Relaxed structures from a DFT study of the aqueous equilibrium [Cr(C2HO4)(H2O)4]²⁺ ⇌ [Cr(C2O4)(H2O)4]⁺ + H⁺; ligand, in any protonation state: oxalate

They can include metastable forms and fragments. Learned potentials proposed many of the starting structures.

A dissolved species (2 C, 1 Cr, 11 H and 9 O atoms, charge +2, quartet), relaxed in B3LYP-D4 in a continuum of water:
23
pbc="F F F"
Cr 0.057 -0.713 -0.329
O 0.106 0.949 0.675
C 0.171 2.166 0.27
O 0.295 2.564 -0.885
C 0.084 3.2 1.428
O 0.12 4.39 1.226
O -0.032 2.678 2.636
O -0.34 -1.642 1.403
O 2.011 -1.049 -0.015
O -1.891 -0.43 -0.711
O -0.026 -2.469 -1.32
O 0.535 0.211 -2.018
H -0.042 1.7 2.575
H -0.779 -1.125 2.103
H -0.777 -2.512 1.371
H 2.635 -0.447 -0.46
H 2.299 -1.115 0.913
H -2.208 -0.614 -1.613
H -2.527 -0.842 -0.098
H 0.688 -3.111 -1.156
H -0.864 -2.964 -1.305
H 0.03 -0.025 -2.816
H 0.456 1.198 -1.872

A dissolved species (2 C, 1 Cr, 9 H and 8 O atoms, charge +2, quartet), relaxed in B3LYP-D4 in a continuum of water:
20
pbc="F F F"
Cr 0.024 -0.33 0.323
O -0.639 -0.243 -1.506
C -0.618 0.911 -2.081
O -0.978 1.204 -3.205
C -0.043 1.993 -1.134
O 0.307 1.636 0
O 0.061 3.213 -1.525
O 1.874 -0.691 -0.351
O -0.314 -2.289 0.51
O 0.705 -0.186 2.206
O -1.819 0.056 1.005
H -2.567 -0.229 0.45
H 1.955 -1.116 -1.224
H -0.981 -2.579 1.158
H 2.496 -1.142 0.247
H 1.064 -0.983 2.635
H -0.263 3.32 -2.447
H 1.307 0.549 2.419
H -2.023 -0.21 1.919
H 0.452 -2.885 0.6

A dissolved species (2 C, 1 Cr, 11 H and 9 O atoms, charge +2, quartet), relaxed in B3LYP-D4 in a continuum of water:
23
pbc="F F F"
Cr 0.426 0.707 -0.104
O -1.125 -0.445 0.145
C -1.192 -1.681 0.446
O -0.255 -2.453 0.681
C -2.634 -2.252 0.522
O -2.683 -3.533 0.843
O -3.62 -1.588 0.307
O 1.685 -0.727 0.437
O 0.333 1.272 1.82
O 0.548 0.139 -2.022
O 1.93 2.014 -0.404
O -0.863 2.173 -0.566
H 0.044 2.185 1.999
H -1.73 1.92 -0.933
H 2.512 1.868 -1.171
H 1.373 -0.29 -2.312
H 2.442 -0.909 -0.148
H 1.123 1.111 2.367
H 2.507 2.218 0.354
H 0.321 0.803 -2.699
H -0.535 2.923 -1.093
H -1.774 -3.875 0.974
H 1.166 -1.577 0.557

A dissolved species (2 C, 1 Cr, 11 H and 9 O atoms, charge +2, quartet), relaxed in B3LYP-D4 in a continuum of water:
23
pbc="F F F"
Cr 0.008 -0.665 -0.306
O 0.059 1.015 0.673
C 0.175 2.223 0.255
O 0.354 2.602 -0.9
C 0.071 3.275 1.395
O 0.175 4.46 1.184
O -0.141 2.774 2.599
O -0.474 -1.554 1.424
O 1.958 -0.959 0.053
O -1.938 -0.361 -0.695
O -0.107 -2.431 -1.27
O 0.503 0.229 -2.006
H -0.195 1.797 2.545
H -0.218 -1.105 2.25
H -0.265 -2.498 1.533
H 2.193 -1.661 0.687
H 2.544 -1.064 -0.718
H -2.252 -0.532 -1.601
H -2.579 -0.777 -0.09
H 0.622 -3.066 -1.151
H -0.937 -2.934 -1.197
H -0.022 0.012 -2.797
H 0.468 1.221 -1.866

A dissolved species with 12 outer waters (2 C, 1 Cr, 35 H and 21 O atoms, charge +2, quartet), relaxed in B3LYP-D4 in a continuum of water:
59
pbc="F F F"
Cr 0.272 0.716 -0.154
O 0.549 2.638 0.277
C 0.924 3.618 -0.448
O 1.243 3.604 -1.639
C 0.959 4.967 0.325
O 1.311 6.004 -0.188
O 0.571 4.887 1.588
O -0.124 0.49 1.77
O 2.192 0.33 0.251
O -1.647 1.102 -0.575
O -0.068 -1.183 -0.621
O 0.739 1.037 -2.099
H 0.333 3.957 1.788
H -0.86 1.043 2.162
H -0.189 -0.43 2.156
H 2.749 0.154 -0.568
H 2.33 -0.437 0.874
H -1.869 0.908 -1.522
H -2.331 0.654 0.01
H 0.711 -1.816 -0.674
H -0.786 -1.686 -0.155
H -0.051 0.874 -2.688
H 0.973 2.002 -2.186
O 1.84 -2.996 -0.598
H 2.24 -2.731 0.261
H 2.555 -2.95 -1.272
O 3.428 0.001 -2.05
H 3.587 -0.946 -2.265
H 2.596 0.232 -2.502
O 3.81 -2.721 -2.523
H 3.602 -3.044 -3.414
H 4.69 -3.078 -2.323
O -3.393 0.08 1.104
H -3.091 0.66 1.841
H -3.118 -0.815 1.359
O -0.19 -1.976 2.707
H -0.817 -2.424 2.085
H -0.513 -2.142 3.605
O -2.269 1.987 5.497
H -1.483 1.612 5.926
H -3.011 1.48 5.862
O -0.114 -4.907 -0.285
H 0.652 -4.313 -0.469
H -0.36 -5.28 -1.146
O 2.409 -1.84 1.819
H 1.542 -1.966 2.272
H 3.097 -1.959 2.491
O -1.664 -2.915 0.656
H -1.23 -3.732 0.292
H -2.622 -3.048 0.591
O -1.636 0.653 -3.23
H -1.868 -0.207 -3.612
H -1.982 1.345 -3.853
O -2.514 2.65 -4.826
H -2.086 2.673 -5.697
H -3.464 2.618 -5.022
O -2.141 1.868 2.789
H -2.189 1.916 3.779
H -2.223 2.78 2.469

A dissolved species with 12 outer waters (2 C, 1 Cr, 33 H and 20 O atoms, charge +2, quartet), relaxed in B3LYP-D4 in a continuum of water:
56
pbc="F F F"
Cr -0.173 0.805 -0.144
O -1.095 0.597 -1.871
C -1.527 1.659 -2.445
O -2.121 1.719 -3.514
C -1.208 2.936 -1.603
O -0.61 2.745 -0.526
O -1.536 4.107 -1.983
O 1.57 1.111 -1.133
O 0.203 -1.144 -0.061
O 0.731 1.242 1.567
O -1.917 0.638 0.778
H -2.577 0.008 0.334
H 1.764 0.366 -1.756
H -0.501 -1.77 -0.408
H 2.349 1.169 -0.51
H 0.555 0.647 2.372
H -2.024 4.204 -2.922
H 1.723 1.307 1.473
H -1.969 0.412 1.746
H 0.662 -1.564 0.726
O 5.101 3.21 1.301
H 5.869 3.173 0.709
H 5.482 3.209 2.193
O 4.074 -1.334 1.611
H 4.621 -1.372 2.413
H 4.588 -1.81 0.938
O -2.39 -0.218 3.278
H -2.86 0.387 3.872
H -3.035 -0.93 3.046
O -0.598 -2.219 -3.702
H 0.288 -1.896 -3.423
H -0.425 -2.998 -4.253
O 1.504 -2.228 1.957
H 1.468 -3.195 2.022
H 2.459 -1.991 1.855
O -4.126 -2.143 2.34
H -3.859 -3.065 2.485
H -5.044 -2.097 2.653
O 1.724 -1.244 -2.47
H 2.571 -1.697 -2.603
H 1.393 -1.547 -1.6
O 0.333 -0.339 3.589
H -0.646 -0.436 3.574
H 0.692 -1.149 3.163
O -1.591 -2.684 -1.231
H -1.288 -2.601 -2.176
H -1.594 -3.632 -1.029
O 3.289 1.217 0.873
H 3.974 1.911 1.038
H 3.673 0.347 1.129
O -3.593 -1.087 -0.221
H -2.972 -1.72 -0.65
H -3.863 -1.526 0.615
O -2.702 4.333 -4.175
H -2.659 3.382 -4.406
H -2.156 4.792 -4.835
